reaction AlH2(dmap)* → AlH(dmap)* + H* on Ni(111), dmap: 1-dimethylamino-2-propoxide by harmonic transition-state theory on rev-vdW-DF2 (remark: this method missed its lab check on barriers; no saddle, as the path falls straight to the products; further bonds break past the saddle) => base-10 logarithm of the forward reaction rate constant in s⁻¹ at 200 °C 7.5, base-10 logarithm of the forward reaction rate constant in s⁻¹ at 300 °C 8.4, base-10 logarithm of the forward reaction rate constant in s⁻¹ at 400 °C 9.1, reactive sticking coefficient at 300 °C (log10) 0.0
TMS-functionalized amorphous SiO2 with 2.1 O-TMS groups/nm² and 2.1 OH groups/nm², etch step (*O)3Si(OH) + HF(g) + NH3(g) → (*O)2SiF(OH) + *OH + NH3(g) (HF breaking the Si-O back bond, with NH3 as the proton's relay), four-coordinate Si site, Si-O = 1.60/1.61/1.62/1.65 Å in the initial state, 1.61 Å bond dissociates, 1.45 nm² periodic cell by transition-state theory on rev-vdW-DF2//r²SCAN+rVV10 (remark: r2SCAN+rVV10 missed its lab check on barriers; a lower path may exist; a proton is already shared or passed in the adsorbed state; one patch of a glass that a learned potential made; one site of one small amorphous model; the products lie above the transition state) => log₁₀ of the surface reaction rate constant k (s⁻¹) from the adsorbed state at 25 °C -14.5, log₁₀ of the surface reaction rate constant k (s⁻¹) from the adsorbed state at 250 °C -2.5, log₁₀ of the surface reaction rate constant k (s⁻¹) from the adsorbed state at 600 °C 4.0
amorphous Ga-Zn oxide (Ga:Zn = 2:1), Ga atom (with a share of the trapped electrons; neighbours O at 1.91, 1.93 and 1.94 Å; nearest metal Ga at 2.65 Å; 1.49 Å from the defect) at an O vacancy (charge 0; the missing O was bonded to 2 Ga and 1 Zn; nearest metals Ga at 1.4 Å, Ga at 1.5 Å, Zn at 2.1 Å, Zn at 3.1 Å and Ga at 3.1 Å) by LAK ΔSCF on r²SCAN geometries (remark: not checked against measurements; a learned potential made the glass) => Ga 2p core-level binding energy shift relative to the Ga average in the defect-free film -0.03 eV
clean tungsten (110) surface, reaction MoO2Cl2 → MoOCl2* + O* (dissociative adsorption), surface cell area 1.13 nm² by rev-vdW-DF2//r²SCAN+rVV10 (remark: not checked against measurements) => ΔE_ads before reaction (negative if bound) -4.60 eV
the aqueous cleavage of the In-As bond of In(OH)2(H2O)-AsH2 (a cluster model of InAs) by HF, no further explicit waters, etchant at 1 mol/L, a second alternative to the lowest path found, a path on which the metal first binds the new group by DLPNO-CCSD(T)/CBS//B3LYP-D4 plus ωB97M-V/SMD solvation (remark: this method missed its lab check; the metal has fewer neighbors than in many solids, so may react far more easily than its film; the metal may hold too few waters; ωB97M-V's barriers on metals are below measured ones) => activation free energy at 25 °C (largest rise from the reactants or any earlier minimum) 126.7 kJ/mol
hydroxylated anatase TiO2(001) at a terminal OH coverage of 4.7 nm⁻², N atom (in C11H24HfN3; bonded to H, 2 C and Hf) of reacted HfCp(NMe2)3 (turned into C11H24HfN3 (with H from the slab, on O)), surface coverage 0.78 nm⁻² by HSE06 ΔSCF on r²SCAN+rVV10 geometries (remark: not checked against measurements; the real surface's full reconstruction is left out; other products may be lower) => core-level N 1s binding-energy shift relative to N bonded to 2 C and Hf in gaseous HfCp(NMe2)3, a mean over 3 such atoms 2.27 eV
GaF3(01-12) at its fivefold site, ligand transfer F* + NbCl5 → Cl* + NbFCl4, which hands Cl to a top Ga atom (originally bonded to 5 F), 2.01 nm² cell by ωB97M-V//r²SCAN+rVV10 (remark: r2SCAN+rVV10 missed its lab check on barriers; a lower path may exist; no saddle was found; the ligand ends on another atom) => activation energy from the adsorbed state 1.26 eV
aqueous [V(NH3)(H2O)5]²⁺, octahedral, quartet by B3LYP-D4/C-PCM with no outer waters => vanadium–ammonia bond length 2.191 Å, shortest bond distance between vanadium and an aqua ligand 2.165 Å, longest V–OH2 bond length 2.179 Å
interstitial O in amorphous InGaZnO4 of low density (4.75 g/cm³), at a site where it rests at charge 0 as a peroxide ion, with O bonded to Zn at 1.96 Å, Ga at 2.13 Å, and O bonded to Zn at 2.02 Å, In at 2.16 Å by HSE06 (relaxed in HSE06) (remark: a learned potential made the glass; not checked against measurements, and a related check on crystals missed; one site in one model; a lower form of another sort isn't counted) => double acceptor level (-/2-) below E_c 1.62 eV, double acceptor level (-/2-) above E_v 1.10 eV
indium phosphide [F-43m, no. 216], arsenic on the indium sublattice at the In-core 90° Shockley partial dislocation, Burgers vector 1/6⟨112⟩, line along ⟨110⟩, glide plane (111), core structure: glide set, with the double-period reconstruction, one defect per 16.7 Å of line by DFT-r2SCAN (remark: not checked against measurements; includes the potential of a charged line, which depends on the cell) => core-site defect level (+2/+1) above bulk E_v 0.88 eV, core-site defect level (+1/0) above bulk E_v 1.00 eV
loss of one F atom from adsorbed TiF3 to the Si/Ti-terminated Ti5Si3(0001) surface, leaving TiF2* and F* by harmonic transition-state theory on RPBE//rev-vdW-DF2 (remark: the program warned about an electronic state) => base-10 logarithm of the forward reaction rate constant in s⁻¹ at 200 °C 7.2, base-10 logarithm of the forward reaction rate constant in s⁻¹ at 300 °C 8.2, base-10 logarithm of the forward reaction rate constant in s⁻¹ at 400 °C 8.9, log10 of the site-normalized backward rate constant in s⁻¹ at unit coverages, 300 °C 6.2
reaction CO* → C* + O* on Al-terminated RuAl(100) precovered with 11.2 CO per nm², 1.07 nm² surface supercell by r²SCAN+rVV10//rev-vdW-DF2 (remark: the same calculation in rev-vdW-DF2 missed its lab check on clean surfaces' barriers; the surface itself rearranges; it binds differently on the clean surface) => TS energy shift, covered minus clean surface, gas-referenced 1.81 eV
hydroxylated m-HfO2(001) surface with 7.6 nm⁻² of bridging OH, reaction O-H* + (O)2Zr(C5H5)(NMe2)* → (O)3Zr(C5H5)* + HNMe2 (later ligand exchange; following O-H* + ZrCp(NMe2)3 → O-Zr(C5H5)(NMe2)2* + HNMe2 and then O-H* + O-Zr(C5H5)(NMe2)2* → (O)2Zr(C5H5)(NMe2)* + HNMe2; the grafted Zr is bonded to three O of the surface), 1.06 nm² surface cell by HSE06-D3(BJ)//r²SCAN+rVV10 => slab LUMO energy relative to vacuum after the reaction step (any gaseous product removed) -2.14 eV
reaction Al(Cp)* → Al* + (Cp)* on Al-terminated NiAl(100) by harmonic transition-state theory on optB88-vdW//rev-vdW-DF2 (remark: the same calculation in rev-vdW-DF2 missed its lab check on barriers; an adsorbate's ring lies on the surface, and has nearly left its metal; the barrier may be far too high, as the path may not begin at the reactant's lowest pose) => base-10 logarithm of the forward reaction rate constant in s⁻¹ at 200 °C 6.8, base-10 logarithm of the forward reaction rate constant in s⁻¹ at 300 °C 8.0, base-10 logarithm of the forward reaction rate constant in s⁻¹ at 400 °C 8.8
a-InGaZnO (In:Ga:Zn = 1:4:1), O atom (bonded to 2 In and 2 Zn; to 2 In and 1 Zn without the defect; 2.82 Å from the defect) at interstitial H (charge -1; as a hydroxyl; nearest metals Zn at 2.4 Å, Ga at 2.5 Å, Zn at 2.6 Å, Ga at 2.6 Å and In at 3.1 Å) by HSE06 on r²SCAN geometries (remark: such values missed their lab check; a learned potential made the glass; metals trap two of the electrons, and in HSE06 such forms are almost never as stable as charge +1; includes a lasting rearrangement of the glass) => nuclear quadrupole coupling constant C_Q of ¹⁷O 3.78 MHz
Si-O bond cleavage of cluster Si(CH2OH)(OH)2-OSiH3 (modelling a low-k film or a silane monolayer) by aqueous F⁻, microsolvated by 3 extra waters, 1 mol/L etchant, associative route by ωB97M-V/SMD//B3LYP-D4 (remark: this method missed its lab check; the change with temperature is unreliable) => activation free energy at 80 °C (largest rise from the reactants or any earlier minimum) 67.7 kJ/mol, log10 of the pseudo-first-order Eyring rate constant per bond in s⁻¹ at 80 °C and 1 mol/L etchant 2.9